monoclinic ZrO₂ (1̄11) slab, initially bare and then modified by exchanging O for 2 Br (5.3 per nm²), recoil ejection of ZrBr2 from the surface, single-trajectory MD, 12.04 eV recoil of the whole ZrBr₂ group along the outward surface normal, 2 Zr-O and 2 Zr-Br bonds to the surface, Zr 1.93 Å below the highest atom, 1.33 nm² cell, 0 K, departing fragment including ligands taken along by the kicked atoms and excluding any that broke off | r2SCAN molecular dynamics (remark: may be off, as the trajectory didn't conserve energy well) | retarding force on the leaving fragment at 167.42 fs -3.36 eV/Å | retarding force on the leaving fragment at 202.58 fs -0.57 eV/Å | retarding force on the leaving fragment at 245.78 fs -1.13 eV/Å | retarding force on the leaving fragment at 292.1 fs 0.10 eV/Å
clean Al(110) surface after addition of 8.9 Cl/nm², recoil ejection of AlCl2 from the surface, AlCl₂ given 3.123 eV along the outward surface normal as one unit, bound by 2 Al-Cl bonds, Al 1.66 Å beneath the top atom, 0.90 nm² cell, T = 0 K, one MD run, leaving fragment counted as the kicked atoms and any ligands that stayed on them, without those that detached | r2SCAN molecular dynamics (remark: may be off, as the trajectory didn't conserve energy well) | retarding force on the leaving fragment at 22.67 fs 1.71 eV/Å | retarding force on the leaving fragment at 45.73 fs 2.27 eV/Å | retarding force on the leaving fragment at 80.79 fs 1.26 eV/Å | retarding force on the leaving fragment at 131.44 fs -0.46 eV/Å | retarding force on the leaving fragment at 174.29 fs -0.57 eV/Å | retarding force on the leaving fragment at 213.25 fs 0.31 eV/Å